Calculated properties

With DFT-PBEsol, we obtain for Cs2AsOF5 in I4mm a Hill-averaged shear modulus GH of 6.28 GPa, a Young's modulus (Voigt–Reuss–Hill average) of 16.76 GPa, a c11 of 25.21 GPa, a c12 of 12.59 GPa and a c13 of 12.79 GPa.
With PET-MAD-S 1.6 (machine-learned potential), we obtain for Mg5PdIn in P4/mmm a Hill-averaged shear modulus GH of 26.35 GPa, a Young's modulus (Voigt–Reuss–Hill average) of 67.19 GPa, a c11 of 85.89 GPa, a c12 of 27.98 GPa, a c13 of 38.07 GPa and a c33 of 68.68 GPa.
With DFT-PBEsol, we obtain for Cd3Hg3S2Se4 in P1 a Hill-averaged shear modulus GH of 15.15 GPa, a Young's modulus (Voigt–Reuss–Hill average) of 41.59 GPa, a highest phonon frequency at q = 0 for the cell used in the calculation of 269.6 1/cm, a mixing enthalpy with respect to Cc Cd3SSe2 and Cc Hg3SSe2 of 1.020 meV per atom, a ν (Hill average) of 0.373 and a polycrystalline longitudinal sound velocity of 3.340 km s⁻¹.
Calculations on Zr2CuP in Amm2 with PET-OMat-S (machine-learned potential) yield a Hill-averaged shear modulus GH of 75.70 GPa, a Young's modulus (Voigt–Reuss–Hill average) of 192.2 GPa, a ν (Hill average) of 0.270, a polycrystalline longitudinal sound velocity of 5.983 km s⁻¹, an isotropic aggregate VS of 3.360 km s⁻¹ and a Debye temperature from elastic constants of 431.7 K.
With SevenNet-0 (machine-learned potential), we obtain for Hf2GeN in P63/mmc a Hill-averaged shear modulus GH of 48.77 GPa, a Young's modulus (Voigt–Reuss–Hill average) of 130.2 GPa, a c11 of 206.4 GPa, a c12 of 96.05 GPa, a c13 of 108.5 GPa and a c33 of 151.9 GPa.
With PET-OMat-S (machine-learned potential), we obtain for YLa in P-6m2 a Hill-averaged shear modulus GH of 13.89 GPa, a Young's modulus (Voigt–Reuss–Hill average) of 36.04 GPa, a c11 of 45.97 GPa, a c12 of 18.56 GPa, a c13 of 21.54 GPa and a c33 of 53.33 GPa.
Calculations on Zn6SSeTe4 in P3m1 with Stillinger-Weber (force field) yield a Hill-averaged shear modulus GH of 29.78 GPa, a Young's modulus (Voigt–Reuss–Hill average) of 78.95 GPa, a c11 of 129.8 GPa, a c12 of 64.25 GPa, a c13 of 47.89 GPa and a c33 of 106.8 GPa.
Calculations on CdIn2SnO6 in R-3 with DFT (r2SCAN) yield a Hill-averaged shear modulus GH of 60.94 GPa, a Young's modulus (Voigt–Reuss–Hill average) of 159.9 GPa, a c11 of 262.0 GPa, a c12 of 128.6 GPa and a c13 of 79.52 GPa.
With PET-OMAD-S (machine-learned potential), we obtain for MgZnCdSe2Te in Cm a Hill-averaged shear modulus GH of 16.64 GPa, a Young's modulus (Voigt–Reuss–Hill average) of 44.66 GPa, a highest phonon frequency at q = 0 for the cell used in the calculation of 306.1 1/cm, a mixing enthalpy with respect to P3m1 MgZn2Se2Te and P3m1 MgCd2Se2Te of -0.219 meV per atom, a ν (Hill average) of 0.342 and a polycrystalline longitudinal sound velocity of 3.755 km s⁻¹.
Calculations on Li3WO3F3 in R3 with PET-OMAD-S (machine-learned potential) yield a Hill-averaged shear modulus GH of 33.36 GPa, a Young's modulus (Voigt–Reuss–Hill average) of 84.85 GPa, a c11 of 118.4 GPa, a c12 of 35.90 GPa, a c13 of 32.82 GPa and a c33 of 117.5 GPa.
Calculations on Hf2Cu3Ga in R-3m with PET-OMat-S (machine-learned potential) yield a Hill-averaged shear modulus GH of 57.66 GPa, a Young's modulus (Voigt–Reuss–Hill average) of 150.5 GPa, a c11 of 222.1 GPa, a c12 of 82.70 GPa, a c13 of 89.55 GPa and a c33 of 193.5 GPa.
With PET-OMat-S (machine-learned potential), we obtain for SrLaYAg in P4mm a Hill-averaged shear modulus GH of 12.70 GPa, a Young's modulus (Voigt–Reuss–Hill average) of 32.58 GPa, a c11 of 43.58 GPa, a c12 of 9.96 GPa, a c13 of 21.84 GPa and a c33 of 30.97 GPa.
Calculations on MgBePb2As4 in I-4 with SevenNet-l3i5 (machine-learned potential) yield a Hill-averaged shear modulus GH of 12.01 GPa, a Young's modulus (Voigt–Reuss–Hill average) of 33.38 GPa, a c11 of 60.09 GPa, a c12 of 42.05 GPa, a c13 of 45.26 GPa and a c33 of 72.51 GPa.
Calculations on LiSbS in P21/m with DFT-PBEsol yield a Hill-averaged shear modulus GH of 21.22 GPa, a Young's modulus (Voigt–Reuss–Hill average) of 51.93 GPa, a ν (Hill average) of 0.224, a polycrystalline longitudinal sound velocity of 3.897 km s⁻¹, an isotropic aggregate VS of 2.325 km s⁻¹ and a Debye temperature from elastic constants of 270.7 K.
Calculations on ordered InP0.25As0.5Sb0.25 in R3m with MACE-MPA-0 (machine-learned potential) yield a Hill-averaged shear modulus GH of 19.28 GPa, a Young's modulus (Voigt–Reuss–Hill average) of 51.26 GPa, a c11 of 82.08 GPa, a c12 of 36.60 GPa, a c13 of 31.55 GPa and a c33 of 87.26 GPa.
Calculations on Ti5WSb2 in P-4m2 with DFT-PBEsol yield a Hill-averaged shear modulus GH of 24.45 GPa, a Young's modulus (Voigt–Reuss–Hill average) of 69.60 GPa, a c11 of 227.7 GPa, a c12 of 120.6 GPa, a c13 of 98.74 GPa and a c33 of 269.8 GPa.